Relaxed structures from a DFT study of Si on C's site near the interface of Al2O3 on 4H-SiC(0001)

They can include metastable forms and reference structures, such as a clean host or a free molecule. Learned potentials proposed many of the starting structures, and made any amorphous part.

A periodic cell (Al100C149H8O162Si151), relaxed in HSE06:
570
Lattice="10.6706 11.0892 0 -11.5242 11.0892 0 0.2194 0.2714 24.2736" pbc="T T T"
C 5.624 9.671 0.136
C -3.365 11.869 0.131
C 7.749 11.887 0.117
C -0.818 3.034 0.245
C -3.806 3.735 0.227
C -4.633 6.642 0.238
C 0.332 8.203 0.213
C -5.533 9.605 0.194
C 2.54 10.544 0.157
C -1.208 14.16 0.221
C -4.214 14.805 0.221
C -7.231 15.415 0.183
C 3.839 15.527 0.188
C -4.966 17.708 0.197
C 0.002 19.285 0.21
C -2.848 19.987 0.243
C 0.043 0.07 0.292
C -7.681 7.505 0.287
C -2.47 8.905 0.252
C -8.526 10.457 0.285
C -0.396 11.174 0.289
C -6.357 12.551 0.328
C 4.736 12.61 0.308
C 2.199 2.303 0.369
C 1.21 5.131 0.398
C -1.67 5.952 0.446
C 1.76 13.451 0.369
C 0.859 16.323 0.367
C -2.041 17.046 0.429
Si 4.867 6.034 0.73
Si -2.52 2.499 0.807
Si -6.376 6.183 0.781
Si -4.234 8.386 0.802
Si 6.891 8.391 0.762
Si 3.931 9.363 0.833
Si 0.857 9.893 0.845
Si -5.049 11.32 0.819
Si 6.068 11.369 0.789
Si -2.923 13.59 0.797
Si 0.441 1.813 0.891
Si -3.395 5.431 0.921
Si 1.506 6.929 0.861
Si -7.195 9.195 0.916
Si -10.238 9.882 0.889
Si -2.118 10.666 0.859
Si 8.987 10.668 0.852
Si 3.033 12.183 0.94
Si 0.017 12.922 0.886
Si -5.91 14.287 0.855
Si 5.161 14.354 0.851
Si -3.758 16.508 0.896
Si 1.265 18.096 0.873
Si 2.622 4.013 1.007
Si -1.257 7.689 0.999
Si -8.048 12.134 0.993
Si 2.194 15.15 1.009
Si -1.616 18.774 0.988
Si -0.455 4.679 1.076
Si -0.811 15.812 1.057
C -2.517 2.507 2.736
C -6.375 6.215 2.716
C 4.737 6.197 2.675
C -4.206 8.424 2.722
C 6.896 8.427 2.687
C 3.875 9.204 2.727
C 0.906 9.913 2.745
C -5.063 11.366 2.736
C 6.031 11.378 2.713
C -2.929 13.594 2.729
C 0.479 1.788 2.784
C 2.608 4.002 2.849
C -3.384 5.457 2.804
C 1.723 6.945 2.76
C -7.219 9.192 2.788
C -10.195 9.912 2.781
C -2.086 10.653 2.757
C 9.01 10.655 2.751
C -8.062 12.13 2.836
C 3.03 12.133 2.796
C 0.054 12.881 2.779
C -5.924 14.332 2.757
C 5.16 14.347 2.755
C -3.793 16.542 2.783
C 1.313 18.046 2.779
C -1.652 18.783 2.842
C -0.404 4.719 2.902
C -1.24 7.691 2.85
C 2.179 15.106 2.853
C -0.811 15.816 2.887
Si 5.172 7.936 3.309
Si -1.243 1.289 3.396
Si -2.123 4.217 3.448
Si -5.097 4.983 3.398
Si 3.038 5.742 3.386
Si -2.957 7.189 3.419
Si -5.925 7.936 3.368
Si -8.923 8.679 3.417
Si 2.176 8.678 3.371
Si -0.806 9.428 3.408
Si -3.789 10.145 3.385
Si 7.302 10.15 3.364
Si -6.762 10.896 3.422
Si 4.331 10.902 3.392
Si -9.779 11.632 3.423
Si 1.32 11.632 3.402
Si -1.662 12.377 3.396
Si -4.634 13.097 3.372
Si 6.449 13.104 3.369
Si -7.617 13.86 3.438
Si 3.472 13.863 3.427
Si -2.532 15.307 3.432
Si -5.506 16.064 3.381
Si 2.608 16.839 3.422
Si -3.375 18.28 3.394
Si -1.237 20.518 3.417
Si 0.898 3.494 3.465
Si 0.037 6.46 3.465
Si 0.475 14.587 3.464
Si -0.376 17.555 3.462
C 5.166 7.939 5.235
C 0.905 3.498 5.338
C -2.103 4.233 5.33
C 3.038 5.733 5.287
C 0.048 6.46 5.338
C -2.949 7.199 5.308
C -5.927 7.939 5.277
C 2.183 8.675 5.275
C -0.801 9.428 5.298
C -3.791 10.149 5.284
C 7.301 10.152 5.267
C -6.776 10.896 5.306
C 4.318 10.897 5.283
C -9.772 11.634 5.309
C 1.328 11.632 5.295
C -1.658 12.378 5.295
C 9.434 12.38 5.295
C -4.644 13.106 5.279
C 6.445 13.108 5.276
C -7.627 13.856 5.318
C 3.466 13.853 5.312
C 0.479 14.587 5.337
C -2.522 15.322 5.317
C -5.509 16.074 5.279
C 5.583 16.075 5.295
C 2.61 16.822 5.314
C -0.376 17.551 5.336
C -3.375 18.29 5.288
C 1.755 19.766 5.309
C -1.234 20.519 5.303
Si 0.472 1.773 5.938
Si 2.616 4.005 5.93
Si -0.386 4.731 5.947
Si -3.379 5.476 5.931
Si 4.744 6.224 5.905
Si 1.76 6.956 5.93
Si -1.237 7.702 5.928
Si -4.226 8.432 5.925
Si 6.866 8.432 5.9
Si -7.205 9.17 5.926
Si 3.891 9.168 5.9
Si 0.908 9.906 5.919
Si -2.088 10.653 5.918
Si 9.002 10.655 5.915
Si -5.068 11.383 5.918
Si 6.023 11.382 5.907
Si -8.06 12.128 5.927
Si 3.036 12.125 5.919
Si 0.05 12.86 5.934
Si -2.947 13.6 5.927
Si 8.143 13.599 5.931
Si -5.915 14.349 5.916
Si 5.177 14.347 5.92
Si 2.188 15.09 5.937
Si -0.81 15.821 5.944
Si -3.801 16.566 5.916
Si 4.317 17.311 5.93
Si 1.33 18.045 5.947
Si -1.667 18.791 5.922
Si 0.475 20.998 5.932
C 0.478 1.773 7.82
C 2.616 4.003 7.816
C -0.381 4.733 7.828
C -3.365 5.486 7.81
C 4.747 6.224 7.799
C 1.76 6.949 7.818
C -1.233 7.707 7.805
C -4.227 8.435 7.812
C 6.865 8.434 7.792
C -7.209 9.173 7.82
C 3.887 9.172 7.802
C 0.912 9.9 7.808
C -2.089 10.656 7.804
C 9.002 10.657 7.8
C -5.077 11.382 7.803
C 6.015 11.38 7.795
C -8.06 12.132 7.808
C 3.038 12.129 7.804
C 0.056 12.86 7.817
C -2.951 13.603 7.815
C 8.142 13.603 7.818
C -5.911 14.356 7.802
C 5.183 14.354 7.808
C 2.19 15.088 7.822
C -0.807 15.821 7.824
C -3.79 16.574 7.797
C 4.321 17.312 7.819
C 1.331 18.036 7.829
C -1.663 18.794 7.799
C 0.48 20.991 7.814
Si -0.817 2.999 8.436
Si -1.659 5.987 8.444
Si 3.465 7.451 8.445
Si 0.476 8.176 8.447
Si -2.519 8.932 8.442
Si 8.571 8.93 8.43
Si 2.612 10.41 8.448
Si -0.371 11.128 8.431
Si -3.382 11.876 8.441
Si 7.708 11.874 8.44
Si -6.347 12.628 8.421
Si 4.749 12.625 8.425
Si -9.332 13.366 8.443
Si 1.768 13.361 8.445
Si -1.239 14.087 8.434
Si -7.196 15.586 8.429
Si 3.901 15.583 8.44
Si -2.086 17.074 8.438
Si -5.067 17.797 8.442
Si 0.044 19.265 8.447
Si -0.805 22.219 8.431
Si 1.331 5.225 8.454
Si -4.639 6.71 8.46
Si -5.502 9.661 8.463
Si 5.59 9.657 8.452
Si -8.489 10.412 8.451
Si -4.21 14.866 8.45
Si 6.885 14.865 8.456
Si 0.903 16.31 8.459
Si 3.036 18.538 8.457
C -0.829 2.987 10.315
C -1.638 6.007 10.314
C -4.63 6.707 10.346
C 3.456 7.447 10.347
C 0.488 8.165 10.344
C -2.521 8.942 10.321
C 8.567 8.94 10.307
C -0.365 11.116 10.313
C -3.404 11.871 10.339
C 7.683 11.871 10.338
C -6.346 12.643 10.292
C 4.751 12.641 10.3
C -1.252 14.075 10.313
C -7.194 15.58 10.323
C 3.905 15.578 10.334
C -2.068 17.092 10.308
C -5.059 17.794 10.326
C 0.054 19.252 10.339
C -0.799 22.206 10.313
C 1.331 5.209 10.361
C 5.577 9.65 10.361
C -5.511 9.655 10.368
C -8.489 10.428 10.355
C 2.611 10.428 10.36
C -9.326 13.373 10.353
C 1.774 13.37 10.355
C -4.198 14.89 10.364
C 6.899 14.892 10.369
C 0.902 16.293 10.364
C 3.028 18.535 10.352
Si 0.473 1.762 10.894
Si 2.629 4.008 10.941
Si -0.407 4.729 10.934
Si 4.766 6.221 10.932
Si -2.092 10.66 10.909
Si 8.994 10.657 10.902
Si 0.05 12.851 10.897
Si -2.968 13.595 10.896
Si 8.125 13.594 10.898
Si -5.898 14.36 10.909
Si 5.203 14.357 10.915
Si 2.202 15.093 10.944
Si -0.838 15.816 10.936
Si 4.336 17.311 10.943
Si 0.478 20.97 10.946
Si -3.306 5.548 11.036
Si 1.758 6.922 10.967
Si -1.235 7.727 10.962
Si -4.219 8.425 11.002
Si 6.871 8.42 10.988
Si -7.222 9.169 10.956
Si 3.871 9.168 10.965
Si 0.909 9.883 10.954
Si -5.121 11.386 10.977
Si 5.968 11.374 10.986
Si -8.034 12.16 10.954
Si 3.064 12.16 10.966
Si -3.738 16.637 11.026
Si 1.324 18.01 10.962
Si -1.67 18.815 10.95
H 0.501 1.712 12.369
H 4.738 6.195 12.423
H 0.078 12.801 12.371
H 4.304 17.284 12.433
O -0.511 4.674 12.516
O -1.991 10.747 12.545
O 9.073 10.743 12.534
O -0.955 15.753 12.518
O 2.79 4.031 12.621
O 1.857 6.883 12.633
O -1.332 7.91 12.617
O -4.167 8.295 12.6
O 6.906 8.288 12.585
O -7.345 9.265 12.608
O 3.72 9.266 12.628
O 0.889 9.685 12.602
O -5.35 11.439 12.606
O 5.726 11.395 12.613
O -7.887 12.258 12.631
O 3.208 12.263 12.647
O -3.085 13.54 12.557
O 8.006 13.544 12.56
O -5.905 14.294 12.581
O 5.208 14.292 12.589
O 2.365 15.11 12.624
O 1.407 17.962 12.625
O -1.779 18.994 12.6
O 0.46 20.769 12.589
O -3.082 5.718 12.664
O -3.531 16.813 12.652
Al -6.859 10.842 13.466
Al 4.226 10.85 13.501
Al -7.489 14.022 13.544
Al 3.632 14.027 13.549
Al -3.411 18.522 13.543
Al -2.962 7.441 13.559
Al -1.727 4.125 13.656
Al 2.055 8.508 13.677
Al -0.908 9.457 13.685
Al 9.144 12.147 13.737
Al -4.613 13.463 13.742
Al -2.154 15.18 13.663
Al 1.579 19.581 13.666
Al -1.358 20.528 13.679
Al -1.951 12.132 13.766
Al 6.497 13.494 13.775
Al 2.556 5.442 13.928
Al 2.132 16.518 13.921
O -0.764 2.631 14.119
O -1.183 13.701 14.129
O 10.481 11.125 14.396
O -0.629 11.12 14.461
O -3.335 3.804 14.599
O -2.359 8.913 14.624
O -8.384 10.154 14.592
O -3.565 12.126 14.599
O 7.538 12.14 14.595
O -6.376 13.072 14.627
O 4.732 13.083 14.648
O -3.776 14.868 14.577
O -2.821 19.992 14.603
O 3.936 4.416 14.721
O 2.749 10.152 14.667
O 3.527 15.514 14.708
O 2.452 18.184 14.713
O 2.859 7.101 14.751
O 0.527 8.854 14.809
O 0.046 19.851 14.764
O 1.272 4.568 14.947
Al 1.079 11 14.948
Al -10.008 11.064 14.871
O 1.583 12.716 14.948
O -9.501 12.774 14.881
Al 0.706 2.815 15.049
O -1.31 5.246 15.042
O 0.853 15.625 14.951
O -5.963 10.51 15.147
Al 0.286 13.87 15.066
O -1.747 16.298 15.059
O -3.445 6.847 15.247
O 5.108 10.583 15.228
O -3.885 17.91 15.229
Al -3.108 5.171 15.736
Al -3.568 16.231 15.714
Al -4.417 11.212 15.787
Al 6.712 11.227 15.8
Al 0.156 5.513 15.974
Al -0.271 16.572 15.966
Al -7.287 9.64 16.064
Al -2.921 8.416 16.228
Al 3.819 9.637 16.161
Al 4.34 12.425 16.249
Al -6.787 12.471 16.223
Al -3.373 19.474 16.21
Al -7.084 15.482 16.408
Al 4.032 15.488 16.395
Al 2.846 7.178 16.517
Al 2.43 18.264 16.468
O -0.147 2.389 16.616
O 0.963 6.93 16.638
Al 0.405 8.67 16.633
O -10.522 10.674 16.61
O -0.587 13.485 16.637
O 0.565 17.973 16.619
Al -0.053 19.701 16.587
O 0.615 10.661 16.719
O -5.306 15.467 16.747
O -6.559 8.032 16.811
O 4.537 8.007 16.805
O -8.788 8.888 16.836
O 5.815 15.49 16.766
O -3.72 10.046 16.898
O 7.41 10.032 16.864
O -5.137 12.488 16.894
O 5.997 12.507 16.905
O 2.335 8.9 16.983
O -7.649 11.145 17.023
O -7.488 13.862 17.122
O 3.618 13.866 17.077
O -1.814 19.539 17.14
O -1.368 8.498 17.195
O 3.526 11.104 17.218
O 2.839 16.639 17.247
O -2.151 5.139 17.322
O 3.246 5.527 17.276
O -2.667 16.154 17.319
Al 0.218 0.945 17.552
O 0.383 4.682 17.594
Al -0.177 12.061 17.577
O -0.093 15.802 17.623
Al -1.041 3.582 17.738
O -3.775 7.491 17.718
Al -4.69 14.055 17.701
Al 6.427 14.067 17.715
Al -1.509 14.674 17.739
O -4.26 18.555 17.71
Al -9.198 10.434 17.852
Al 1.918 10.442 18.089
O -3.008 13.714 18.077
O 8.114 13.769 18.087
Al -5.452 7.802 18.186
Al 5.592 7.807 18.234
Al 1.905 5.054 18.405
Al -2.375 6.573 18.355
O -9.7 12.172 18.382
O 1.408 12.26 18.401
Al 1.44 16.305 18.382
Al -2.933 17.561 18.364
O 9.637 11.228 18.517
Al 2.85 13.276 18.541
O -1.402 11.229 18.582
Al -8.238 13.15 18.554
O 0.154 20.148 18.617
O 0.633 9.092 18.703
Al -3.987 10.328 18.686
Al 7.182 10.317 18.653
O 5.552 9.559 18.797
O -5.555 9.493 18.885
Al -1.192 9.192 19.018
Al -1.623 20.119 18.964
O -0.444 2.604 19.204
O 2.391 3.492 19.217
O -0.918 13.734 19.228
O 1.942 14.702 19.18
O -8.403 9.989 19.336
O 4.256 12.478 19.411
Al -2.389 12.571 19.402
Al 8.726 12.558 19.38
O -5.383 14.566 19.363
O 5.792 14.634 19.381
O -1.709 18.294 19.4
O -5.715 6.501 19.51
O 5.341 6.495 19.547
O -1.211 7.321 19.468
Al 4.394 10.687 19.524
O -4.154 11.914 19.544
O 6.997 11.894 19.512
O -6.919 12.262 19.477
O -2.913 9.336 19.627
O 8.2 9.274 19.599
O -2.912 5.591 19.75
O 1.557 6.212 19.728
O 2.679 10.414 19.731
Al -6.798 10.456 19.686
O 1.271 17.552 19.671
Al 1.518 8.023 19.837
O -3.431 16.604 19.773
Al 1.358 19.514 19.837
Al -4.567 5.194 19.94
Al -5.099 16.234 19.971
Al 1.02 2.761 20.115
O 3.3 8.104 20.052
Al 0.571 13.97 20.079
Al -5.622 13.153 20.454
Al 5.451 13.277 20.503
O -7.714 8.143 20.619
Al -1.668 6.302 20.939
Al -2.102 17.366 20.915
O -0.9 9.762 20.975
O -9.99 12.397 21.047
O -1.315 20.782 20.951
Al -6.661 6.906 21.054
Al 4.281 7.068 21.052
O 1.023 12.53 21.058
O 0.668 4.048 21.25
O -1.95 12.293 21.21
O 9.211 12.273 21.197
O 0.246 15.299 21.18
O 4.62 10.376 21.289
O 1.32 8.855 21.428
Al -2.589 9.212 21.427
Al 8.523 9.181 21.4
Al 2.961 9.527 21.439
O -6.601 10.33 21.45
Al 1.073 16.92 21.417
Al 1.474 5.67 21.503
Al 10.724 11.335 21.503
Al -0.417 11.423 21.509
O 0.94 20.17 21.527
O 3.383 5.499 21.635
O -7.115 13.638 21.601
O 3.963 13.707 21.612
O 2.99 16.591 21.605
O -2.815 7.416 21.721
O -0.506 17.933 21.725
O -3.229 18.487 21.704
O -4.628 5.179 21.775
O -0.093 6.767 21.77
O 5.758 7.921 21.802
O -4.348 13.434 21.798
O 6.765 13.446 21.797
O -5.084 16.226 21.802
O -5.367 7.887 21.864
O -1.869 4.673 22.019
O -3.852 10.373 21.976
O 7.308 10.377 21.955
O -2.28 15.781 22.015
Al -8.078 9.324 22.059
Al -8.537 12.512 22.14
Al 2.51 12.583 22.101
Al 5.757 9.645 22.42
Al -3.3 12.045 22.392
Al 7.843 12.046 22.366
Al -3.455 3.97 22.537
O 3.476 8.099 22.514
Al -0.024 8.482 22.542
Al -5.361 9.6 22.504
Al -3.873 15.05 22.526
Al -4.649 17.884 22.528
Al -0.439 19.605 22.531
Al -4.209 6.803 22.586
Al -7.571 15.146 22.609
Al 3.477 15.193 22.637
Al -0.682 15.314 22.735
Al -0.309 4.127 22.755
O 2.741 10.988 22.909
O -1.765 9.15 23.133
O -8.343 10.948 23.061
O -2.154 20.226 23.123
O 2.616 2.794 23.192
O -7.561 8.058 23.151
O -11.144 11.444 23.154
O -0.058 11.445 23.151
O 2.155 13.936 23.188
O 0.804 16.359 23.226
O 1.17 5.176 23.264
H -6.162 12.832 23.509
H 4.939 12.886 23.488
H -1.391 6.254 23.631
H -1.783 17.368 23.614
Si 3.608 7.739 24.126
